DFT results

The reaction O-H* + ZrCl4 → O-ZrCl3* + HCl (first ligand exchange) on amorphous InGaZnO4 with a surface OH density of 6.9 nm⁻² (1.16 nm² cell) was studied in r2SCAN+rVV10 (remark: includes a rearrangement of the surface; one patch of a glass that a learned potential made; other bonds change too), where its ZPE(adsorbed pre-reaction complex) − ZPE(separated reactants) equals 0.03 eV.
Within ωB97M-V/SMD//B3LYP-D4, Zn–Se bond cleavage in Zn(OH)(H2O)2-SeH (a cluster model of ZnSe) by HF in aqueous solution (3 further explicit waters, etchant at 1 mol/L, a path on which the metal first binds the new group) (remark: this method missed its lab check; the metal has fewer neighbors than in many solids, so may react far more easily than its film; the metal may hold too few waters; ωB97M-V's barriers on metals are below measured ones) is found to have a ΔG‡(25 °C, largest rise from reactants or any earlier minimum) of 58.9 kJ mol⁻¹ and a log₁₀(k_TST/s⁻¹) per bond (25 °C, [etchant] = 1 M) of 2.5.
Hf on Al's site next to O on N's site in wurtzite AlN (P63mc) (charge -2, C1 symmetry) was studied in r²SCAN, where its shortest O–Al bond length at the defect (72-site supercell, single k-point) equals 1.782 Å and its net spin magnetic moment equals 0 μ_B.
the reaction Ru(cymene)(chd)* → Ru(chd)* + cymene* on Ru(10-11) (chd: 1,3-cyclohexadiene, cymene: p-cymene) was studied in rev-vdW-DF2 (remark: this method missed its lab check; the program warned about an electronic state; the path may rise further; only an estimate, as no saddle converged), where its activation energy (E_a) relative to the adsorbed reactant state equals 1.36 eV and its energy of the activated complex relative to the reactant in the gas phase equals -0.63 eV.